Simulation summary

formula	symmetry	system	functional	remark	result
monoclinic ZrO2	P21/c	Ge on Zr's site next to Nb on Zr's site, charge -2, spin 1/2, about C1 symmetry, nucleus: O with 1 Nb at 2.02 Å and 2 Zr at 2.11 to 2.16 Å, 2.02 Å from the atom with the most spin	r2SCAN on HSE06 geometries	in a test radical the isotropic part was over 25% off the all-electron value	¹⁷O isotropic hyperfine coupling constant -0.30 MHz; A$_{dip}$(¹⁷O) (A∥ = A$_{iso}$ + 2A_dip) -3.59 MHz
zircon-type ZrSiO$_{4}$	-	La-Y pair (LaZr–YZr), charge 0, spin 1, about C1 symmetry, nucleus: O with 1 Si at 1.65 Å and 2 Zr at 2.12 to 2.89 Å, with the most spin	r2SCAN on HSE06 geometries	the defect's images may have set the spin's place; in a test radical the isotropic part was over 25% off the all-electron value	¹⁷O isotropic hyperfine coupling constant -38.7 MHz; A$_{dip}$(¹⁷O) (A∥ = A$_{iso}$ + 2A_dip) -41.5 MHz
alpha-Al2O3	R-3c	interstitial Co, charge +2, spin 3/2, about Ci symmetry, nucleus: O with 4 Al at 1.90 to 2.08 Å and 1 Co at 1.99 Å, 1.99 Å from the atom with the most spin, mean of 4 alike	HSE06	-	¹⁷O isotropic hyperfine coupling constant -14.6 MHz; A$_{dip}$(¹⁷O) (A∥ = A$_{iso}$ + 2A_dip) -3.96 MHz; nuclear quadrupole coupling constant of ¹⁷O 1.93 MHz; η 0.38; site spin magnetisation (Voronoi-cell integration) 0.063 electrons; s-projected spin magnetization within the atom's PAW sphere 0.005 electrons
bixbyite indium sesquioxide	Ia$\bar{3}$, cubic	Zr-vacancy pair (ZrIn–VIn), charge -1, spin 1/2, on the In site with 6 O at a mean 2.18 Å and the In site with 6 O at a mean 2.19 Å, about C1 symmetry, nucleus: O with 4 In at 2.16 to 2.22 Å, 2.66 Å from the atom with the most spin	PBEsol on HSE06 geometries	this charge is never the stable one	¹⁷O isotropic hyperfine coupling constant -1.59 MHz; A$_{dip}$(¹⁷O) (A∥ = A$_{iso}$ + 2A_dip) -14.2 MHz; site spin magnetisation (Voronoi-cell integration) 0.088 electrons
HfZrO4	Pc	Al on Zr's site next to C on O's site, polar orthorhombic phase, Hf and Zr in alternate (001) planes, charge 0, spin 1/2, on the O site with 1 Hf and 2 Zr at a mean 2.11 Å, about C1 symmetry, nucleus: O with 1 C at 1.48 Å, 1 Zr at 2.11 Å and 2 Hf at 2.21 to 2.84 Å, 1.48 Å from the atom with the most spin	r2SCAN on HSE06 geometries	in a test radical the isotropic part was over 25% off the all-electron value	¹⁷O isotropic hyperfine coupling constant -16.7 MHz; A$_{dip}$(¹⁷O) (A∥ = A$_{iso}$ + 2A_dip) -9.86 MHz
rutile titania	P4$_{2}$/mnm, tetragonal	Ti-site Tc (TcTi), charge -2, spin 3/2, about Cs symmetry, nucleus: O with 2 Ti at 1.86 to 1.94 Å and 1 Tc at 2.05 Å, 2.05 Å from the atom with the most spin, mean of 2 alike	DD-PBE0 on HSE06 geometries	this charge is never the stable one	¹⁷O isotropic hyperfine coupling constant -0.52 MHz; A$_{dip}$(¹⁷O) (A∥ = A$_{iso}$ + 2A_dip) -1.71 MHz; nuclear quadrupole coupling constant of ¹⁷O -2.67 MHz; site spin magnetisation (Voronoi-cell integration) 0.039 electrons
β-Ga2O3	C2/m	Ca on Ga's site next to interstitial Ga, charge +1, spin 1/2, on the Ga site with 6 O at a mean 2.00 Å, about C1 symmetry, nucleus: O with 3 Ga at 1.84 to 1.94 Å, 2.91 Å from the atom with the most spin	DD-PBE0 on HSE06 geometries	this charge is never the stable one	¹⁷O isotropic hyperfine coupling constant -90.0 MHz; A$_{dip}$(¹⁷O) (A∥ = A$_{iso}$ + 2A_dip) -13.7 MHz; nuclear quadrupole coupling constant of ¹⁷O 6.02 MHz; site spin magnetisation (Voronoi-cell integration) 0.089 electrons
monoclinic HfO2	P21/c	Al on Hf's site next to Al on Hf's site, charge -1, spin 1/2, about C1 symmetry, nucleus: O with 1 Al at 1.92 Å and 1 Hf at 2.18 Å, with the most spin	HSE06	this charge is never the stable one	¹⁷O isotropic hyperfine coupling constant -59.7 MHz; A$_{dip}$(¹⁷O) (A∥ = A$_{iso}$ + 2A_dip) -115 MHz; nuclear quadrupole coupling constant of ¹⁷O -12.8 MHz; η 0.49; site spin magnetisation (Voronoi-cell integration) 0.752 electrons; s-projected spin magnetization within the atom's PAW sphere 0.013 electrons
low quartz (silicon dioxide)	-	Mg-Na pair ($\mathrm{Mg_{Si}}$–$\mathrm{Na_{i}}$), charge 0, spin 1/2, about C1 symmetry, nucleus: O with 1 Si at 1.64 Å, 1 Mg at 1.97 Å and 1 Na at 2.46 Å, with the most spin	PBEsol on HSE06 geometries	-	¹⁷O isotropic hyperfine coupling constant -34.8 MHz; A$_{dip}$(¹⁷O) (A∥ = A$_{iso}$ + 2A_dip) -68.9 MHz; nuclear quadrupole coupling constant of ¹⁷O -6.15 MHz; site spin magnetisation (Voronoi-cell integration) 0.448 electrons
rutile stannic oxide	P4$_{2}$/mnm, tetragonal	N-Zn pair (NO–ZnSn), charge +2, spin 1/2, about C1 symmetry, nucleus: O with 1 N at 1.36 Å and 2 Sn at 2.21 to 2.26 Å, 1.36 Å from the atom with the most spin	PBEsol on HSE06 geometries	-	¹⁷O isotropic hyperfine coupling constant -2.25 MHz; A$_{dip}$(¹⁷O) (A∥ = A$_{iso}$ + 2A_dip) -14.2 MHz; nuclear quadrupole coupling constant of ¹⁷O -11.3 MHz; site spin magnetisation (Voronoi-cell integration) 0.086 electrons
cubic yttrium(III) oxide	-	Si-H pair ($\mathrm{Si_{Y}}$–$\mathrm{H_{i}}$), charge +1, spin 1/2, on the Y site with 6 O at a mean 2.28 Å, about C1 symmetry, nucleus: O with 1 H at 1.00 Å and 3 Y at 2.26 to 2.37 Å, 3.1 Å from the atom with the most spin	r2SCAN on HSE06 geometries	this charge is never the stable one; in a test radical the isotropic part was over 25% off the all-electron value	¹⁷O isotropic hyperfine coupling constant -71.0 MHz; A$_{dip}$(¹⁷O) (A∥ = A$_{iso}$ + 2A_dip) -15.8 MHz
hafnium orthosilicate	I4$_{1}$/amd, tetragonal	Al-Si pair (AlSi–SiHf), charge -2, spin 1/2, about C1 symmetry, nucleus: O with 2 Si at 1.65 to 1.76 Å and 1 Hf at 2.35 Å, 1.76 Å from the atom with the most spin	HSE06	-	¹⁷O isotropic hyperfine coupling constant -86.9 MHz; A$_{dip}$(¹⁷O) (A∥ = A$_{iso}$ + 2A_dip) -7.74 MHz; nuclear quadrupole coupling constant of ¹⁷O -4.81 MHz; η 0.77; site spin magnetisation (Voronoi-cell integration) 0.052 electrons; s-projected spin magnetization within the atom's PAW sphere 0.009 electrons
α-quartz germanium oxide	-	N-Y pair (NO–YGe), charge 0, spin 1, about C1 symmetry, nucleus: O with 2 Ge at 1.74 Å, 3.03 Å from the atom with the most spin	r2SCAN on HSE06 geometries	in a test radical the isotropic part was over 25% off the all-electron value	¹⁷O isotropic hyperfine coupling constant -4.97 MHz; A$_{dip}$(¹⁷O) (A∥ = A$_{iso}$ + 2A_dip) -1.23 MHz
antiferrodistortive strontium titanium oxide	-	Ti-site Pd (PdTi), charge -1, spin 1/2, about C1 symmetry, nucleus: O with 1 Ti at 1.93 Å, 1 Pd at 2.00 Å and 4 Sr at 2.65 to 2.83 Å, 2.0 Å from the atom with the most spin	r2SCAN on HSE06 geometries	some of the distortion may be the host's own; in a test radical the isotropic part was over 25% off the all-electron value	¹⁷O isotropic hyperfine coupling constant -20.7 MHz; A$_{dip}$(¹⁷O) (A∥ = A$_{iso}$ + 2A_dip) -3.52 MHz
hexagonal lanthanum(III) oxide	P$\bar{3}$m1, trigonal	Si-vacancy pair (SiLa–VLa), charge -1, spin 1/2, about C1 symmetry, nucleus: O with 1 O at 2.40 Å and 4 La at 2.40 to 2.51 Å, 2.4 Å from the atom with the most spin	r2SCAN on HSE06 geometries	this charge is never the stable one; in a test radical the isotropic part was over 25% off the all-electron value	¹⁷O isotropic hyperfine coupling constant -55.1 MHz; A$_{dip}$(¹⁷O) (A∥ = A$_{iso}$ + 2A_dip) -43.3 MHz
IGZO	P2/m, monoclinic	Ga-site Au (AuGa), Ga and Zn ordered in rows, charge -1, spin 1/2, about Cs symmetry, nucleus: O with 1 Ga at 1.82 Å, 2 Zn at 1.92 to 2.12 Å and 1 Au at 2.26 Å, 2.26 Å from the atom with the most spin, mean of 2 alike	DD-PBE0 on HSE06 geometries	-	¹⁷O isotropic hyperfine coupling constant -50.4 MHz; A$_{dip}$(¹⁷O) (A∥ = A$_{iso}$ + 2A_dip) -16.2 MHz; nuclear quadrupole coupling constant of ¹⁷O 3.29 MHz; site spin magnetisation (Voronoi-cell integration) 0.094 electrons
rock-salt magnesia	-	B-B pair (BMg–BMg), charge -1, spin 1/2, about C2v symmetry, nucleus: O with 1 B at 1.44 Å and 4 Mg at 1.97 to 2.23 Å, 1.44 Å from the atom with the most spin, mean of 2 alike	HSE06	-	¹⁷O isotropic hyperfine coupling constant -3.02 MHz; A$_{dip}$(¹⁷O) (A∥ = A$_{iso}$ + 2A_dip) -7.28 MHz; nuclear quadrupole coupling constant of ¹⁷O -4.44 MHz; η 0.82; site spin magnetisation (Voronoi-cell integration) 0.038 electrons; integrated p spin density inside the atomic PAW sphere 0.024 electrons
wurtzite ZnO	P63mc	Mn on Zn's site, charge 0, spin 5/2, about C3v symmetry, nucleus: O with 3 Zn at 1.96 to 1.97 Å and 1 Mn at 2.04 Å, 2.04 Å from the atom with the most spin	r2SCAN on HSE06 geometries	in a test radical the isotropic part was over 25% off the all-electron value	¹⁷O isotropic hyperfine coupling constant -9.01 MHz; A$_{dip}$(¹⁷O) (A∥ = A$_{iso}$ + 2A_dip) -0.64 MHz